The (001) surface of W4AlSe8 (F-43m) (15.2 Å film) was studied in DFT-PBEsol, where its density of states within about 0.2 eV of the Fermi level equals 0.536 states/eV per atom.
Within DFT-r2SCAN, the (001) surface of Ti2Au (I4/mmm) (22.3 Å film) is found to have a density of states within about 0.2 eV of the Fermi level of 0.973 states/eV per atom.
Within DFT (LDA), cubic V (001) (Pm$\bar{3}$n) (11.2 Å slab) is found to have a density of states within about 0.2 eV of the Fermi level of 1.559 states/eV per atom.
Within OFR2, tetragonal Fe$_2$PtAu (P4/mmm) is found to have a density of states within about 0.2 eV of the Fermi level of 0.615 states/eV per atom, a mean Fermi velocity of 4.543 10⁵ m/s, a spin polarisation near the Fermi level of -48.52 % and a largest spin moment on one atom of 2.936 μB.
hexagonal Ta$_4$AuSiC$_2$ (11$\bar{2}$0) (P$\bar{6}$m2) (6.3 Å slab) was studied in SOGGA, where its density of states within about 0.2 eV of the Fermi level equals 0.493 states/eV per atom.
rhombohedral LaNiAl$_4$Ge$_2$ (10$\bar{1}$0) (R$\bar{3}$m) (5.9 Å slab) was studied in DFT-r2SCAN, where its density of states within about 0.2 eV of the Fermi level equals 0.471 states/eV per atom.
Within DFT-r2SCAN, monoclinic Hf$_3$Zr$_2$N$_4$ (C2/m) is found to have a density of states within about 0.2 eV of the Fermi level of 0.353 states/eV per atom.
hexagonal Ru$_3$Co (10$\bar{1}$0) (P6$_3$/mmc) (13.7 Å slab) was studied in DFT-r2SCAN (remark: doubtful), where its density of states within about 0.2 eV of the Fermi level equals 1.019 states/eV per atom, its spin polarisation near the Fermi level equals 1.53 % and its largest spin moment on one atom equals 1.687 μB.
Within DFT-HSE06, hexagonal Pd$_3$Au$_3$Ag (10$\bar{1}$0) (P6$_3$/m) (12.9 Å slab) is found to have a density of states within about 0.2 eV of the Fermi level of 0.255 states/eV per atom.
Within DFT-HSE06, the (11-20) surface of Mn4AlSnC2 (P-6m2) (4.4 Å film) (remark: not the ground state) is found to have a density of states within about 0.2 eV of the Fermi level of 0.208 states/eV per atom, a spin polarisation near the Fermi level of -1.70 % and a largest spin moment on one atom of 3.188 μB.
Within r2SCAN+SOC, Zr3Pt2AuAl3 (P-62m) is found to have a density of states within about 0.2 eV of the Fermi level of 0.468 states/eV per atom.
Within HISS, orthorhombic Zr$_2$TiIr$_2$In$_3$ (010) (Amm2) (12.9 Å slab) is found to have a density of states within about 0.2 eV of the Fermi level of 0.482 states/eV per atom.
Within HSE12s, tetragonal Sr$_2$Pd$_4$As$_3$ (100) (I$\bar{4}$m2) (8.5 Å slab) (remark: doubtful) is found to have a density of states within about 0.2 eV of the Fermi level of 0.375 states/eV per atom.
Within r2SCAN+SOC, tetragonal IrPt (100) (P4/nmm) (5.5 Å slab) is found to have a density of states within about 0.2 eV of the Fermi level of 1.143 states/eV per atom.
tetragonal NbV$_4$Fe$_5$ (110) (P4/mmm) (5.9 Å slab) was studied in WC (remark: doubtful), where its density of states within about 0.2 eV of the Fermi level equals 1.000 states/eV per atom, its spin polarisation near the Fermi level equals -32.99 % and its largest spin moment on one atom equals 0.993 μB.
Within DFT-r2SCAN, tetragonal Sc$_5$Al$_3$ (110) (P4/mmm) (11.0 Å slab) is found to have a density of states within about 0.2 eV of the Fermi level of 1.030 states/eV per atom.
Within DFT-r2SCAN, monoclinic Co$_3$Pt$_2$Ni$_4$ (110) (C2/m) (9.7 Å slab) is found to have a density of states within about 0.2 eV of the Fermi level of 0.907 states/eV per atom, a spin polarisation near the Fermi level of -70.73 % and a largest spin moment on one atom of 2.158 μB.
Within DFT-r2SCAN, the (11-20) surface of FeCo2Ni4 (R3m) (4.9 Å film) is found to have a density of states within about 0.2 eV of the Fermi level of 0.932 states/eV per atom, a spin polarisation near the Fermi level of -63.40 % and a largest spin moment on one atom of 3.277 μB.
Within r2SCAN+SOC, orthorhombic KAgF$_3$ (001) (Pnma) (12.0 Å slab) is found to have a density of states within about 0.2 eV of the Fermi level of 0.240 states/eV per atom.
Within SOGGA, Mg3Y3Rh2Zn (P-62m) is found to have a density of states within about 0.2 eV of the Fermi level of 0.636 states/eV per atom.
The (010) surface of WPt2 (Immm) (7.9 Å film) was studied in DFT-r2SCAN, where its density of states within about 0.2 eV of the Fermi level equals 0.858 states/eV per atom.
Within v2-sregTM, orthorhombic Ta$_2$Rh$_3$ (100) (Fdd2) (9.4 Å slab) is found to have a density of states within about 0.2 eV of the Fermi level of 0.913 states/eV per atom.
Within HSEsol, tetragonal Mg$_5$Zn$_4$ (100) (I4/mmm) (8.7 Å slab) (remark: doubtful) is found to have a density of states within about 0.2 eV of the Fermi level of 0.404 states/eV per atom.
Within PBEsol+SOC, a thin (001)-oriented layer of Sc$_3$Se (thickness of about 8 Å, with substitution of the outermost Sc by Al) is found to have a density of states within about 0.2 eV of the Fermi level of 0.736 states/eV per atom.